We ran B2GP-PLYP-D3(BJ)//ωB97X-D3(BJ) on the gas-phase dissociative ionization e⁻ + CF3OCH3 → CF3OCH2 + H⁺ + 2 e⁻ (parent molecule: methyl trifluoromethyl ether) (remark: this method's mean absolute error is over its lab check's limit) and found that its thermochemical threshold at 0 K is 17.77 eV.
When the gas-phase dissociative ionization e⁻ + NiCl2(NHMe2) → NiCl2 + HNMe2⁺ + 2 e⁻ is calculated with B2GP-PLYP-D3(BJ)//ωB97X-D3(BJ) (remark: not checked against measurements), the thermochemical threshold at 0 K is 9.68 eV.
When dissociative ionization of gas-phase BCl<sub>2</sub>Br by electron impact to give BCl<sub>2</sub>⁺ + Br + 2e⁻ is calculated with CCSD(T)//ωB97X-D3(BJ) (remark: not checked against measurements), the thermochemical threshold at 0 K is 11.58 eV.
We ran r2SCAN-D4//ωB97X-D3(BJ) on the gas-phase dissociative electron attachment e⁻ + BiMe2 → BiMe + CH3⁻ (remark: not checked against measurements) and found that its thermochemical threshold at 0 K is 1.74 eV.